First-principles data

BaCrTe2 [Cmcm, No. 63] by r²SCAN+rVV10, averaged at 300 K -> average hole effective mass 0.62 m_0
LiPt2Be [P4/mmm, No. 123] by a learned potential, on a structure that the potential relaxed and DFT didn't -> V_MLIP (MLIP-relaxed geometry, not DFT-relaxed) 11.51 A^3/atom, MLIP formation energy (MLIP-relaxed structure, no DFT relaxation) -0.647 eV/atom, MLP-predicted formation energy with respect to competing phases for a structure relaxed by the MLP only, without DFT 31 meV per atom
KTi2Sb2H [P4/mmm, No. 123] by r²SCAN+rVV10 -> largest atomic magnetic moment 0.42 μB, net magnetization 0.00 T, abs((N_↑ − N_↓)/(N_↑ + N_↓)) at EF 0.0 %, lowest energy among non-FM spin configurations, referenced to FM -30 meV per magnetic atom
ThZrBr8 [C2, No. 5] by HSE06 hybrid DFT -> calculated direct band gap 3.72 eV
Li2PdSe2 [Cmc21, No. 36] by r²SCAN+rVV10 -> calculated direct band gap 1.23 eV
ZnInPS [Pmn21, No. 31] by a calculation of effective masses (r²SCAN on HSE06's structure, without spin-orbit coupling) -> smallest principal effective mass of holes 0.17 m_0, maximum eigenvalue of the hole effective-mass tensor 15.46 m_0, energy separation to the next band at the valence band maximum 0.95 eV, minimum energy separation to the next conduction band for states near the CBM 0.85 eV, minimum splitting between the top two valence bands near the VBM 0.25 eV, average effective mass of the heavier carrier (r2SCAN) 0.42 m_0
TlBa2PbO6 [R-3], wavelength: 633, thickness: 200 by GGA-PBEsol -> smallest principal value of ħω_p 2.19 eV, spectral reflectance at 633 nm 19 %, localized surface plasmon resonance quality factor −ε1/ε2 at 633 nm 0.00, CIELAB L* 46, a* 6, b* value 2
K2ScReO6 [R-3m] by r2SCAN meta-GGA -> mean atomic volume 14.0 A^3/atom